Simulation summary

crystal; symmetry; method; result; experiment
Re7Co3; P21; DFT (r2SCAN); "density 18.32 g/cm³; energy above competing phases 60 meV/atom; cohesive energy 6.65 eV/atom; states at Fermi level 0.79 per eV per atom"; -
Hf2Ni2Sn; P42/mnm; DFT (r2SCAN); "density 11.86 g/cm³; cohesive energy 5.64 eV/atom; states at Fermi level 0.43 per eV per atom"; -
VMoC; P3m1; DFT (r2SCAN); "density 7.57 g/cm³; energy above competing phases 72 meV/atom; cohesive energy 6.33 eV/atom; states at Fermi level 0.47 per eV per atom"; -
Hg7AuIn32Se24; P1; r2SCAN+rVV10; "density 6.61 g/cm³; energy above competing phases 106 meV/atom; cohesive energy 2.88 eV/atom; states at Fermi level 0.12 per eV per atom"; -
ordered ScSe0.8S0.2; R-3m; DFT (r2SCAN); "density 4.80 g/cm³; energy above competing phases 45 meV/atom; cohesive energy 5.18 eV/atom; states at Fermi level 0.63 per eV per atom"; -
AlGe; Pnnm; DFT (r2SCAN); "density 3.86 g/cm³; energy above competing phases 43 meV/atom; cohesive energy 3.69 eV/atom"; -
columbite-type magnesium metavanadate; Pbcn; DFT (r2SCAN); "density 4.07 g/cm³; energy above competing phases 21 meV/atom; cohesive energy 5.78 eV/atom"; -
ScMg5; Cmmm; DFT (r2SCAN); "density 2.02 g/cm³; energy above competing phases 8 meV/atom; cohesive energy 2.11 eV/atom; states at Fermi level 0.53 per eV per atom"; -
MgWRu2; Fm-3m; DFT (r2SCAN); "density 11.74 g/cm³; energy above competing phases -95 meV/atom; cohesive energy 5.74 eV/atom; states at Fermi level 0.10 per eV per atom"; -
PrNi3Sb2; C2/m; DFT (r2SCAN); "density 8.57 g/cm³; energy above competing phases 29 meV/atom; states at Fermi level 0.61 per eV per atom"; -
ZrTi4N6; Cmcm; DFT-PBEsol; "density 5.60 g/cm³; energy above competing phases 6 meV/atom; states at Fermi level 0.35 per eV per atom"; -
SrCuF4; I4/mcm; r2SCAN+U; "density 4.45 g/cm³; energy above competing phases -9 meV/atom"; -
Nb2Si; I4/mcm; DFT-PBEsol; "density 7.41 g/cm³; energy above competing phases 25 meV/atom; states at Fermi level 0.67 per eV per atom"; -
Zn2SnO4 (dizinc stannate); Pbam; r2SCAN+rVV10; "density 6.50 g/cm³; energy above competing phases 30 meV/atom; cohesive energy 4.36 eV/atom"; Zn2SnO4 (spinel, Fd-3m): density = 6.393 g/cm³ (X-ray density)
ordered Hf0.5Ti0.5Al3; P4/mmm; DFT (r2SCAN); "density 4.93 g/cm³; energy above competing phases 17 meV/atom; cohesive energy 4.50 eV/atom; states at Fermi level 0.35 per eV per atom"; -
K3TeCl; P21/m; r2SCAN+rVV10; "density 2.40 g/cm³; energy above competing phases 56 meV/atom; cohesive energy 2.90 eV/atom"; -